Na₂Mg₂PSb (P4mm, No. 99); MGGAC; mean electron effective mass: 0.39 m_e